First-principles data

[HSE06 hybrid DFT] Si2N2O [Cmc21], P on Si's site, net spin 1 μB at charge -2 and 0 μB at charge -3, in a metastable form at charge -2 (remark: it has rearranged away from the named sites; one charge is never the lowest (negative U); such values missed their lab check): emission FWHM at 0 K for hole capture in charge state -3 = 0.58 eV
[DFT (PBEsol)] N diffusion along the coincidence interface of Ru(0001) with Ti(0001), matched at 16:13 surface cells, rotated by 13.9°, Ti strained by 2.2% and 2.2% (remark: the same calculation in r2SCAN missed its lab check; an idealized interface; the defect probably lies lower away from the interface): energy of the segregated solute minus that at its most stable site in bulk Ru = -3.71 eV
[r2SCAN with half a core hole] non-crystalline Ga-Zn oxide of metal composition Ga:Zn = 1:1, O atom (neighbours Ga at 1.90 Å (which has 4 O), Zn at 1.98 Å (4 O), Zn at 1.99 Å (4 O), Zn at 2.03 Å (4 O)), defect-free, quenched sample 7, 1 eV broadening, energy scale calibrated to ZnO's measured peak (remark: not checked against measurements; a learned potential made the glass): maximum cross-section σ_max of the 1st of 2 O K-edge absorption peaks = 1.43 Mb, O K-edge XANES peak height (absolute cross section, 2nd of 2 peaks) = 1.11 Mb
[PBEsol with a finer k-mesh on r2SCAN+rVV10 geometries] shorted MFM stack of NiAl(110)/o-ZrO2(001) (Pca21)/NiAl(110), 8 cation planes thick, CsCl-type NiAl strained to fit the film, abrupt single-domain model, polarization counted from cubic fluorite (remark: the same calculation in r2SCAN+rVV10 missed its lab check; the electrode is strained by up to 7.8%; an electrode reconstructed; includes any change in the interface's bonding): Φn(P away from electrode) − Φn(P toward electrode) = 0.21 eV
[HSE06-D3(BJ)] (101) surface of α-cristobalite SiO2 with 4.9 Q³ silanols/nm², band of the O-H stretch of weakly hydrogen-bonded OH bonded to Si (the lower in wavenumber of 2 such; 2 modes per cell) at the reacting site before the step O-H* + HfI4 → O-HfI3* + HI, 1.6 nm² cell: d_avg of the bonds involved in the stretching mode = 0.964 angstrom
[HSE06 hybrid DFT] monoclinic HfO2 [P21/c], C on O's site next to Sn on Hf's site, on the O site with 4 Hf neighbours at a mean 2.20 Å, net spin 1 μB at charge -1 and 0 μB at charge -2 (remark: one charge is never the lowest (negative U); such values missed their lab check): emission FWHM at 0 K for electron capture in charge state -1 = 0.50 eV
[PBEsol on HSE06 geometries] 4H-SiC [P63mc], Cl on C's site next to Ti on Si's site, 4H polytype, charge 0, spin 1/2, on the quasi-cubic site of C and the quasi-cubic site of Si, about Cs symmetry, nucleus: Ti with 4 C at 1.96 to 2.39 Å, 1 Cl at 2.41 Å and 1 Si at 2.64 Å, part of the defect and with the most spin (remark: transition-metal guests' couplings missed their lab check; the ground state is unsure; much of the isotropic part may be the PAW potential's error; the orbital term is left out, and may be large): A_iso(⁴⁷Ti) = 23.3 MHz
[HSE06 on r2SCAN geometries] non-crystalline Ga-Zn oxide of metal composition Ga:Zn = 5:1, Ga atom (bonded to 4 O; 2.50 Å from the defect) at an O vacancy holding two H (charge 0; as two H on metals; the missing O was bonded to 3 Ga; nearest metals Ga at 1.7 Å, Ga at 1.9 Å, Ga at 2.0 Å, Ga at 3.2 Å and Zn at 3.2 Å) (remark: such values missed their lab check; a learned potential made the glass; includes a lasting rearrangement of the glass): ⁷¹Ga quadrupolar coupling constant C_Q = 16.8 MHz
[LAK on r2SCAN geometries] non-crystalline Ga-Zn oxide of metal composition Ga:Zn = 1:2, O atom (bonded to 3 Zn; 2.75 Å from the defect) at an O vacancy with one H 3.8 Å away (charge -1; as H on metal; the missing O was bonded to 2 Ga and 1 Zn; the metals nearest to the vacant site are Zn at 1.7 Å, Ga at 1.8 Å, Zn at 2.1 Å, Zn at 2.4 Å and Zn at 2.8 Å) (remark: such values missed their lab check; a learned potential made the glass; metals trap two of the electrons, and in HSE06 such forms are almost never as stable as charge +1): C_Q(¹⁷O) = 4.96 MHz
[transition-state theory on r2SCAN+rVV10] silicon-rich hydrogenated amorphous silicon nitride (SiN:H) with 13% H (modelled as Si52N56H16), reaction Si-N + HCl → Si-Cl + H-N of one molecule with one Si-N bond, at one 1.76 Å bond picked for a low product, with the attacked Si bonded to 1 H, 2 N and 1 Si, and the leaving N to 3 Si at angles of 119° and 125° to the bond (remark: not checked against measurements; the glass is a bond-switching model; the highest of 2 saddles; leaves out any barrier to the bond's final parting; a higher saddle may lie on the way; no tunnelling or back reaction): log10 of the attempt frequency in s⁻¹ at 900 °C, including the zero-point energy factor = 11.2
[LAK on r2SCAN+rVV10 geometries] HfS2, P-3m1 phase, with 4.17% of Hf replaced by V (6.2 × 10^20 cm^-3), bulk layered crystal, periodic array of neutral dopants, at the undoped r2SCAN+rVV10 lattice, no spin-orbit coupling (remark: not checked against measurements): computed average energy of the second-lowest in-gap majority-spin V d state, referenced to the valence band maximum = 0.82 eV, computed bottom of the second-lowest majority-spin V d level in the gap (above the valence band edge) = 0.78 eV, computed top of the second-lowest majority-spin V d level in the gap (above the valence band edge) = 0.83 eV, fractional occupation of the second-lowest majority-channel V d level in the gap = 0.0 %, share on V of the second-lowest majority-spin V d level in the gap = 80 %
[rev-vdW-DF2] atomic I on RuSi(110) (CsCl structure, Ru/Si termination) precovered with 12.3 F nm⁻², 0.97 nm² cell (remark: this method missed its lab check on clean surfaces; the surface itself rearranges; the layer rearranges into a lower form than its reference; the layer has a lower arrangement that the search missed; may include a further rebuilding of the surface): binding energy to the surface (negative if bound) = -2.45 eV, coverage-induced change in adsorption energy from the clean surface (positive if weaker) = 0.28 eV